## GaHg in Aem2, on the lattice of InGa
PBE results
calculated band gap: 0.00 eV

## N₃Nb₂Ta in Pmn2₁, +1.6% biaxial strain in the (001) plane
PBE results
calculated band gap: 0.00 eV

## Pb₄SnTe₅ in R-3m
PBEsol results
calculated band gap: 0.47 eV
experiment: Pb0.8Sn0.2Te (alloy, Fm-3m): band gap 0.21 eV (300 K, p-type, near-surface region, from extrapolation of capacitance curve, electrolyte capacitance-voltage)

## Al₄GaSb₅ in Cm
HSE06@PBE results
calculated band gap: 1.51 eV
experiment: Al0.8Ga0.2Sb (alloy, F-43m): band gap 1.49 eV (300 K, cast ingot, p-type 8.6e17 to 2.8e18 cm-3, optical)